Simulation summary

ordered GaAs0.5Sb0.5 in Pmn2_1, Al-for-Ga substitution (AlGa) (site 3 of 4), substitution level 1/16
functional: r²SCAN+D3(BJ)-ATM
substitution energy E_sub: -0.15 eV

Li2H4O2BrI in Pmm2, N substituting for O (site 1 of 2), 1 in 8
functional: HSE06 hybrid DFT
remark: doubtful: it includes the strain energy of another functional's geometry
substitution energy E_sub: 4.49 eV

In2Rh3Y3 in P6_3/mcm, Ag-for-In substitution (AgIn), substitution level 1/8
functional: BEEF-vdW
remark: doubtful: it includes the strain energy of another functional's geometry
substitution energy E_sub: 0.59 eV

NbVP in P31m, Mn substituting for V, 1 in 9
functional: HSE06 hybrid DFT
substitution energy E_sub: 2.14 eV